formula & symmetry & case & theory & remark & result & expt. \\
\hline
tungsten trioxide & Cmcm & - & PBE & doubtful & harmonic average of the effective mass of holes over crystal directions 1.642 mₑ & - \\
InGaO3 & R32 & -1% biaxial strain in the (0001) plane & PBEsol & doubtful & harmonic average of the effective mass of holes over crystal directions 2.181 mₑ & - \\
GeSiAs$_{2}$O & Cc & - & PBEsol & - & harmonic average of the effective mass of holes over crystal directions 0.495 mₑ & - \\
Pb4SSeTe2 & Pm & - & rev-vdW-DF2 & doubtful & harmonic average of the effective mass of holes over crystal directions 0.143 mₑ & - \\
molybdenum diselenide & - & atomically thin sheet, uniaxial ΔL/L$_{0}$ = +1.2% along the in-plane direction orthogonal to a shortest lattice vector & PBE & - & harmonic average of the effective mass of holes over crystal directions 0.625 mₑ; energy relative to the unstrained structure 1.468 meV atom⁻¹; uniaxial stress as force per unit width (positive for tension) 1.166 N/m & - \\
half-Heusler TaFeSb & - & ε_[110] = -3%, uniaxial & GLLB-SC & - & harmonic average of the effective mass of holes over crystal directions 1.016 mₑ & - \\
Zn3InAlO6 & R3m & - & PBE & - & harmonic average of the effective mass of holes over crystal directions 1.055 mₑ & - \\
open-framework silicon (Si24) & - & pressurized to 2 GPa & GLLB-SC & - & harmonic average of the effective mass of holes over crystal directions 0.316 mₑ & Si (Fd-3m) at ambient pressure: hole mass = 0.49 m_e (300 K) \\
hafnium oxide & Pca2$_{1}$ & ε$_{biax}$ = +2% in the (001) plane & LDA & - & harmonic average of the effective mass of holes over crystal directions 1.832 mₑ & - \\
PZT 50/50 & I4/m & - & PBEsol & - & harmonic average of the effective mass of holes over crystal directions 0.645 mₑ & - \\
GaAlP2 & Cm & - & revPBE+D3 & - & harmonic average of the effective mass of holes over crystal directions 0.346 mₑ & - \\
Ga$_{2}$SiO$_{5}$ & Pnnm & biaxially strained by +1% in the (010) plane, cell otherwise fixed & PBE & doubtful & harmonic average of the effective mass of holes over crystal directions 4.115 mₑ & - \\
GeSb$_{2}$SeTe$_{3}$ & - & atomically thin sheet, ε$_{biax}$ = -2.4% in plane & RPBE & - & harmonic average of the effective mass of holes over crystal directions 0.248 mₑ & - \\
arsenopyrite (iron arsenic sulfide) & - & - & PBE & doubtful & harmonic average of the effective mass of holes over crystal directions 1.718 mₑ & - \\
B$_{4}$N$_{3}$P & Amm2 & - & PBEsol & doubtful: the gap is so narrow that the bands may be inverted & harmonic average of the effective mass of holes over crystal directions 0.259 mₑ & - \\
Sn2GeSiO8 & Cmmm & - & SCAN & - & harmonic average of the effective mass of holes over crystal directions 1.446 mₑ & - \\
Ge2Si & I-4m2 & -1% biaxial strain in the (110) plane & r²SCAN & - & harmonic average of the effective mass of holes over crystal directions 0.133 mₑ; energy relative to the unstrained structure 2.408 meV atom⁻¹; avg. in-plane stress (+ = tension) -1.651 GPa & - \\
Ta$_{2}$ScLaO$_{8}$ & Cm, No. 8 & uniaxial strain ∥ [100]: +2%, transverse dimensions constant & PBEsol & doubtful & harmonic average of the effective mass of holes over crystal directions 5.186 mₑ & - \\
W$_{4}$SeS$_{7}$ & Cm & ε$_{biax}$ = -2.4% in the (100) plane & PBE+D3(BJ) & - & harmonic average of the effective mass of holes over crystal directions 0.779 mₑ; energy relative to the unstrained structure 20.16 meV atom⁻¹; avg. in-plane stress (+ = tension) -7.723 GPa & - \\
trigonal InGaAl2N4 & P3m1 & -1% [1-100] uniaxial strain & PBEsol & - & harmonic average of the effective mass of holes over crystal directions 0.660 mₑ; energy relative to the unstrained structure 0.965 meV atom⁻¹; σ (uniaxial, tension positive) -2.498 GPa & - \\
indium monosulfide & - & atomically thin sheet & PBEsol & - & harmonic average of the effective mass of holes over crystal directions 3.629 mₑ & - \\
K$_{2}$TaNbO$_{6}$ & P4/mmm & +1.8% [001]/[100] shear strain & PBEsol & doubtful & harmonic average of the effective mass of holes over crystal directions 1.450 mₑ & - \\
Sn2OH2 & C2/m & - & PBE+D2 & - & harmonic average of the effective mass of holes over crystal directions 0.297 mₑ & - \\
pyrargyrite silver thioantimonite & - & - & r²SCAN & - & harmonic average of the effective mass of holes over crystal directions 0.501 mₑ & - \\
Sc$_{3}$Ga$_{3}$WO$_{12}$ & R3 & keeping the In$_{3}$Ga$_{3}$WO$_{12}$ lattice & revTPSS & - & harmonic average of the effective mass of holes over crystal directions 2.607 mₑ & - \\
MgZn$_{5}$O$_{6}$ & Cm & ε_[100] = +2.4%, uniaxial & PBE+D3 & - & harmonic average of the effective mass of holes over crystal directions 0.605 mₑ & - \\
Al$_{3}$P$_{2}$As & P3m1 & - & revPBE+D3(BJ) & - & harmonic average of the effective mass of holes over crystal directions 0.327 mₑ & - \\
nickel tungstate & P2/c & ε_[001] = -1.5%, uniaxial & PBEsol & doubtful & harmonic average of the effective mass of holes over crystal directions 1.044 mₑ & - \\
α-zinc phosphide & - & - & PBEsol & doubtful: the gap is so narrow that the bands may be inverted & harmonic average of the effective mass of holes over crystal directions 0.202 mₑ & - \\
RbPbI$_{2}$Br & Pmmm & - & PBEsol+D3(BJ) & - & harmonic average of the effective mass of holes over crystal directions 0.339 mₑ & - \\
Cu$_{2}$InGaO$_{4}$ & P-3m1 & +2.4% [1-100] uniaxial strain, lateral dimensions fixed & PBEsol & doubtful & harmonic average of the effective mass of holes over crystal directions 2.901 mₑ & - \\
LiZn$_{3}$SbO$_{6}$ & R-3c & - & PBEsol & doubtful & harmonic average of the effective mass of holes over crystal directions 1.753 mₑ & - \\